Simulation summary

formula	space group	system	theory	remark	result
Zn5S2Se2Te	#160	(10-10) plane strained biaxially by +3%	MACE-MPA-0 (machine-learned potential)	-	energy relative to the unstrained structure 12.88 meV/atom; mean in-plane normal stress in the tension-positive convention 2.853 GPa
La4N2O3	C2/m	-	GGA-PBEsol	-	effective mass of electrons 1.08 mₑ
Bi4Te3O4	#38	-	GGA-PBEsol	-	formation energy per atom -0.76 eV/atom
half-Heusler ZrNiGe	F-43m	+1.5% biaxial strain in the (001) plane	SG4	-	energy relative to the unstrained structure 6.474 meV/atom; mean in-plane normal stress in the tension-positive convention 4.237 GPa
PdSnS2	#166	-	SG4	-	lowest zone-centre optic mode frequency (negative when imaginary) 100.2 cm^-1
CsGeH3	#160	-	QSGW	-	calculated smallest valence-to-conduction band gap at the same k-point 3.546 eV
Ba2AuP	R3m	-	GGA-PBEsol	doubtful	static dielectric constant ε0 17.5
In2AgSn2	P3m1	-	r²SCAN	-	volume 26.4 Å^3/atom